DFT results

bare Rh(111), band of the umbrella of CH3 bonded to Al (one mode per cell) at the reacting site before the step Cl* + AlMe2* → AlMe2Cl (earlier: AlMe2Cl monomer dissociates at its bond to Cl), 1.0 nm² cell by rev-vdW-DF2 (remark: such values missed their lab check in r2SCAN+rVV10) → harmonic vibrational frequency 1160 cm-1
2H-tungsten diselenide, Va_W–P_Se complex, 2H polytype, at the measured lattice, charge -1, Cs symmetry, local vibrational mode: the 2nd highest of 2 by PBEsol (remark: the ground state's spin is unsure) → harmonic frequency 309 cm-1
bare GaN(10-10), band of the rock of CH3 bonded to N (the 3rd highest in wavenumber of 3 such; one mode per cell) at the reacting site after the step Hf(NMe2)4 → Hf(NMe2)3* + NMe2*, 1.0 nm² cell by r2SCAN+rVV10 (remark: the product may have lower forms) → harmonic vibrational frequency 1073 cm-1, harmonic frequency of the deuterated isotopologue (D replacing H) 827 cm-1
α-cristobalite SiO2(101) with 4.9 single silanols per nm², band of the bend of OH bonded to Si (mixed with the Si-O stretch of OH bonded to Si; one mode per cell) at the reacting site after the step O-HfCl3* + H2S → O-HfCl2(SH)* + HCl (earlier: HfCl4 binds at O-H and loses Cl as HCl), 1.6 nm² cell by rev-vdW-DF2 (remark: such values missed their lab check in r2SCAN+rVV10; the product may have lower forms) → harmonic vibrational frequency 1006 cm-1
zinc blende gallium arsenide [F-43m, cubic], H_i–Mg_Ga complex, charge 0, Cs symmetry, local vibrational mode: the highest of 5, mainly a stretch of As-H by PBEsol at r2SCAN's lattice (remark: the cell may be too small; rough, as the stretch pulls hard on its neighbours) → vibrational wavenumber in the harmonic approximation using a cell with 64 sites and a single k point 1903 cm-1
4H-silicon carbide [P6_3mc, hexagonal], complex formed by a substitutional vanadium impurity at the silicon site and a substitutional magnesium impurity at the silicon site, 4H polytype, charge +1, Cs symmetry, local vibrational mode: the 3rd highest of 4, mostly of atoms other than the defect's Mg, in a phonon gap by RPBE at r2SCAN's lattice (remark: its lab check passed, but had no case like this) → harmonic frequency 649 cm-1
amorphous InGaZnO4 with 6.9 OH per nm², band of the wag of SiH2 bonded to N and O (mixed with the scissor of SiH2 bonded to N and O; one mode per cell) at the reacting site before the step O-H* + O-SiH2(NEt2)* → (O)2SiH2* + HNEt2 (earlier: SiH2(NEt2)2 binds at O-H and loses NEt2 as HNEt2), 1.2 nm² cell by PBEsol (remark: such values missed their lab check in r2SCAN+rVV10; one small patch, and a learned potential made the glass) → harmonic vibrational frequency 909 cm-1
bare monoclinic HfO2(-111), band of the rock of CH3 bonded to Si (the 2nd highest in wavenumber of 3 such; one mode per cell) at the reacting site after the step SiMe2(NMe2)2 → SiMe2(NMe2)* + NMe2*, 1.3 nm² cell by rev-vdW-DF2 (remark: such values missed their lab check in r2SCAN+rVV10; the product may have lower forms) → harmonic vibrational frequency 727 cm-1
silicon (001) (clean, 2x1 reconstruction), band of the antisymmetric Ge-Si stretch of Si bonded to two Cl and two Ge (mixed with the skeletal bend at Si bonded to two Cl and two Ge; one mode per cell) at the reacting site after the step SiCl2(g) → SiCl2* (at neighbouring atoms of two dimers in one row (bare Ge and bare Ge)), 2.4 nm² cell by r2SCAN+rVV10 (remark: the product may have lower forms) → harmonic vibrational frequency 329 cm-1
pristine Mo(110) slab, band of the in-plane vibration of H bonded to three Mo (the 2nd highest in wavenumber of 3 such; 3 modes per cell) at the reacting site after the step SiH2* → SiH* + H* (earlier: SiH4 dissociates at its bond to H, then the fragment gives H to the face), 1.1 nm² cell by rev-vdW-DF2 (remark: such values missed their lab check in r2SCAN+rVV10; the product may have lower forms) → mean harmonic wavenumber weighted by IR intensity 810 cm-1
zinc blende cadmium telluride, H_i–In_Cd complex, charge 0, C3v symmetry, local vibrational mode: the highest of 3, mainly a stretch of In-H by PBEsol at r2SCAN's lattice → vibrational wavenumber in the harmonic approximation using a cell with 64 sites and a single k point 1522 cm-1
HfZrO4 (HZO) [Pc, monoclinic], Va_Hf–Si_Hf complex, polar orthorhombic phase, Hf and Zr in alternate (001) planes, charge -4, C1 symmetry, local vibrational mode: the highest of 3, mainly a stretch of O-Si by r2SCAN (remark: its lab check passed, but had no case like this) → harmonic frequency 1045 cm-1, harmonic wavenumber for ²⁸Si → ³⁰Si isotopic substitution at the Si atom of the defect 1032 cm-1, harmonic vibrational frequency with ¹⁸O substituted for ¹⁶O at an O site 1.58 Å from the defect Si atom 1012 cm-1
zinc blende ZnSe [F-43m, cubic], In_Zn–Al_Zn complex, charge 0, Cs symmetry, local vibrational mode: the highest of 3, mainly a stretch of Se-Al by RPBE at r2SCAN's lattice → vibrational wavenumber in the harmonic approximation using a cell with 64 sites and a single k point 356 cm-1
β-Si3N4(10-10) with 4.5 NH2 and 4.5 NH per nm², gain peak (mostly the antisymmetric C-H stretch of CH3 bonded to N; the lower in wavenumber of 2 such) in the infrared difference spectrum (after less before, reacting groups only, field normal to the surface, 20 cm-1 line width) of the step N-H* + Hf(NMe2)4 → N-Hf(NMe2)3* + HNMe2, 1.3 nm² cell by r2SCAN+rVV10 (remark: such values missed their lab check in r2SCAN+rVV10; the product may have lower forms) → harmonic vibrational frequency 2881 cm-1
pristine Ru(0001) slab, band of the wag of H bonded to Ru and Si (the lower in wavenumber of 2 such; one mode per cell) at the reacting site before the step SiH3* → SiH2* + H* (earlier: SiH4 dissociates at its bond to H), 1.0 nm² cell by PBEsol (remark: such values missed their lab check in r2SCAN+rVV10; other bonds also changed, which the equation doesn't show) → harmonic vibrational frequency 320 cm-1
zinc blende indium phosphide, S_P–Be_In complex, charge 0, C3v symmetry, local vibrational mode: the 3rd highest of 6, mostly of atoms other than the defect's Be, 2-fold degenerate, in a phonon gap by PBEsol at r2SCAN's lattice (remark: its lab check passed, but had no case like this) → vibrational wavenumber in the harmonic approximation using a cell with 64 sites and a single k point 244 cm-1
bare InAs(110), band of the In-Cl stretch of Cl bonded to In (one mode per cell) at the reacting site after the step HfCl4 → HfCl3* + Cl*, 1.6 nm² cell by rev-vdW-DF2 (remark: the product may have lower forms) → harmonic vibrational frequency 298 cm-1
clean α-Al2O3(0001) surface, band of the Hf-Cl stretch of Cl bonded to Hf (mixed with the motion of the slab's own bonds; 2 modes per cell) at the reacting site before the step HfCl3* → HfCl2* + Cl* (earlier: HfCl4 dissociates at its bond to Cl), 1.4 nm² cell by PBEsol (remark: such values missed their lab check in r2SCAN+rVV10; other bonds also changed, which the equation doesn't show; less sure, as it couples to atoms that were held) → mean harmonic wavenumber weighted by IR intensity 375 cm-1
hydroxyl-terminated hexagonal La2O3(0001) with a surface OH density of 10.0 nm⁻², band of the bend of OH bonded to three La (the highest in wavenumber of 4 such; one mode per cell) at the reacting site after the step O-H* + O-HfCl3* → (O)2HfCl2* + HCl (earlier: HfCl4 binds at O-H and loses Cl as HCl), 1.2 nm² cell by rev-vdW-DF2 (remark: such values missed their lab check in r2SCAN+rVV10; one of several forms of this termination; the product may have lower forms) → harmonic vibrational frequency 870 cm-1
pristine Cu(111) slab, band of the C-C stretch of CH bonded to two C and Ru (the higher in wavenumber of 2 such; 2 modes per cell) at the reacting site after the step RuCp2 → Ru(C5H5)* + C5H5*, 0.9 nm² cell by r2SCAN+rVV10 (remark: such values missed their lab check in r2SCAN+rVV10; the product may have lower forms) → mean harmonic wavenumber weighted by IR intensity 1370 cm-1, harmonic frequency of the deuterated isotopologue (D replacing H) 1337 cm-1
bixbyite indium oxide, Li_In defect, charge 0, C2 symmetry, local vibrational mode: the highest of 3, mainly a stretch of O-O by r2SCAN (remark: its lab check passed, but had no case like this) → harmonic frequency 809 cm-1, vibrational wavenumber in the harmonic approximation using a cell with 80 sites and a single k point 807 cm-1, harmonic vibrational frequency with ¹⁸O substituted for ¹⁶O at the defect O atom 786 cm-1, harmonic wavenumber ν̃ with oxygen-18 substituted for one oxygen-16 atom at a distance of 1.51 Å from the defect's oxygen 786 cm-1
bare AlN(10-10), band of the rock of CH3 bonded to N (the higher in wavenumber of 2 such; 4 modes per cell) at the reacting site after the step Hf(NMe2)4 → Hf(NMe2)3* + NMe2*, 0.9 nm² cell by HSE06-D3(BJ) (remark: the product may have lower forms) → mean harmonic wavenumber weighted by IR intensity 1277 cm-1